Simulation summary

HSE06 on r²SCAN+rVV10 geometries gives t-Hf₀.₅Zr₀.₅O₂ (space group P42/nmc) with uncompensated vacancies on 1.56% of the O sublattice (in-plane lattice fixed to the polar phase's (001) plane at -2% biaxial strain, most stable orientation of this phase, one Hf₁₆Zr₁₆O₆₃ special quasirandom structure) (remark: the same calculation in r2SCAN+rVV10 missed its lab check) an energy relative to the polar Pca21 film of 39.6 meV per formula unit.
PBEsol ΔSCF on r²SCAN+rVV10 geometries gives a surface Si atom (bonded to 4 Ni and Si, and to Si of the adsorbate; 0.2 Å above the adsorbate-free surface's top heavy atom) beside reacted SiMe3F (split into C3H9Si (on Si) and F (on Si)) on bare, unpassivated NiSi(010) (space group No. 62, Pnma setting, b shortest) (coverage = 0.89/nm2) (remark: its lab check passed, but had no case like this; the thin slab distorts; the surface is metastable, as it has a lower form; other products may be lower) a core-level Si 2p3/2 binding energy (from the Fermi level, calibrated to one measured line) of 99.14 eV and a core-level Si 2p3/2 binding-energy shift (relative to the substrate's own line) of -0.62 eV.